Computed values

A neutral Cu monovacancy (6-fold site) in rhombohedral Cu3 Mn3 Se8 [R-3m, rhombohedral] (28-atom host supercell, chemical potentials taken from the elemental phases) was studied in DFT-r2SCAN, where its E_form equals 1.35 eV. Within DFT-HSE06, MnRh2Al3 [P4/mmm] is found to have a DOS near E_F (about ±0.2 eV) of 0.223 states/eV per atom, a spin polarisation of the electronic states near the Fermi level of 15.62 % and a highest spin magnetic moment among all atomic sites of 3.375 μ_B. Within DFT-HSE06, the trigonal Ni2 Pt7(11-20) surface [P-31m, trigonal] (7.1 Å thick film) is found to have a DOS near E_F (about ±0.2 eV) of 0.494 states/eV per atom, a spin polarisation of the electronic states near the Fermi level of -33.14 % and a highest spin magnetic moment among all atomic sites of 1.515 μ_B. Within PET-OMat-S (machine-learned potential), Sc2CoSiGe [C2/m] is found to have an E_form of -0.83 eV atom⁻¹.